With DFT-r2SCAN, we obtain for a H–H defect pair (H_i–H_i) in cubic ZnTe (q = 0 e, slightly distorted from D2d (4̄2m)) a hydrogen–hydrogen bond distance in the defect centre (cell of 64 sites, Brillouin zone sampled at one point) of 0.746 Å and a total spin magnetic moment of 0 μB.